| Crystal | Space group | Functional | Result |
|---|---|---|---|
| Co2Sr2O5 | Ima2, no. 46 | r²SCAN+U | resistivity times mean free path along worst axis 413 ×10⁻¹⁶ Ω m²; spin polarisation of current -83 % |
| Co2VTi3 | P4/mmm, no. 123 | DFT (r2SCAN) | resistivity times mean free path along worst axis 13.2 ×10⁻¹⁶ Ω m²; spin polarisation of current -14 % |
| ZnPt2Ca8 | Cm, no. 8 | DFT (r2SCAN) | resistivity times mean free path along worst axis 34.7 ×10⁻¹⁶ Ω m² |
| Ga3Co2Y | P6/mmm, no. 191 | DFT (r2SCAN) | resistivity times mean free path along worst axis 54.0 ×10⁻¹⁶ Ω m² |
| CuRhSr2 | Amm2, no. 38 | DFT (r2SCAN) | resistivity times mean free path along worst axis 66.6 ×10⁻¹⁶ Ω m² |
| HfZr2Fe4As4 | Pm | DFT (r2SCAN) | resistivity times mean free path along worst axis 131 ×10⁻¹⁶ Ω m² |
| GaAg | P-6m2, no. 187 | DFT (r2SCAN) | resistivity times mean free path along worst axis 10.7 ×10⁻¹⁶ Ω m² |
| CaLaMg2Ge2 | P-3m1 | DFT (r2SCAN) | resistivity times mean free path along worst axis 69.9 ×10⁻¹⁶ Ω m² |
| AgMn3I8 | C2/m | r²SCAN+U+rVV10 | resistivity times mean free path along worst axis 187 ×10⁻¹⁶ Ω m²; spin polarisation of current 95 % |
| Y8AsTe4S3 | R-3m, no. 166 | r²SCAN+rVV10 | resistivity times mean free path along worst axis 87.0 ×10⁻¹⁶ Ω m² |
| Ir3RhLa6 | P2_1/m, no. 11 | DFT (r2SCAN) | resistivity times mean free path along worst axis 49.2 ×10⁻¹⁶ Ω m² |
| InGa5 | Cmmm | DFT (r2SCAN) | resistivity times mean free path along worst axis 7.34 ×10⁻¹⁶ Ω m² |
| Pd2Sb | Cmc21 | DFT (r2SCAN) | resistivity times mean free path along worst axis 30.1 ×10⁻¹⁶ Ω m² |
| Cd3Tm | Cmcm, no. 63 | DFT (r2SCAN) | resistivity times mean free path along worst axis 22.4 ×10⁻¹⁶ Ω m² |
| Ag2Te3Se4 | C2/c, no. 15 | r²SCAN+rVV10 | resistivity times mean free path along worst axis 83.0 ×10⁻¹⁶ Ω m² |
| Al7Ag2YLa2 | R-3m, no. 166 | DFT (r2SCAN) | resistivity times mean free path along worst axis 34.1 ×10⁻¹⁶ Ω m² |
| Ni2YSb2 | P4/nmm, no. 129 | DFT (r2SCAN) | resistivity times mean free path along worst axis 26.6 ×10⁻¹⁶ Ω m² |
| AuRhHf2 | C2/m, no. 12 | DFT (r2SCAN) | resistivity times mean free path along worst axis 36.0 ×10⁻¹⁶ Ω m² |
| In8Sr3 | Immm, no. 71 | DFT (r2SCAN) | resistivity times mean free path along worst axis 102 ×10⁻¹⁶ Ω m² |
| CuBa2IO6 | I4/mmm, no. 139 | DFT (r2SCAN) | resistivity times mean free path along worst axis 92.2 ×10⁻¹⁶ Ω m²; spin polarisation of current 2 % |
| AlInZnY2 | P2_1/m, no. 11 | DFT (r2SCAN) | resistivity times mean free path along worst axis 38.0 ×10⁻¹⁶ Ω m²; spin polarisation of current 24 % |
| Al5Ag5SrBa | Amm2, no. 38 | DFT (r2SCAN) | resistivity times mean free path along worst axis 29.9 ×10⁻¹⁶ Ω m² |
| Y3Pt2Ge3 | Cmcm | DFT (r2SCAN) | resistivity times mean free path along worst axis 54.2 ×10⁻¹⁶ Ω m² |
| ScMgCa2S4 | P2/m, no. 10 | DFT (r2SCAN) | resistivity times mean free path along worst axis 30.8 ×10⁻¹⁶ Ω m² |